formula	system	functional	remark	result
the reaction CH3OH* → CH3* + OH* on Ir(111) precovered with 3.9 CO per nm²	1.03 nm² cell	harmonic transition-state theory on RPBE//rev-vdW-DF2	the reactant is unbound in this method, so this means little	log10 of the forward rate constant in s⁻¹ (200 °C) -8.7; log10 of the forward rate constant in s⁻¹ (300 °C) -4.8; log10 of the forward rate constant in s⁻¹ (400 °C) -2.1
gaseous Pt(OH)(hfac)⁻	doublet, anion of: (hexafluoroacetylacetonato)(hydroxo)platinum	ωB97X-D3(BJ)	-	zero-point energy 2.164 eV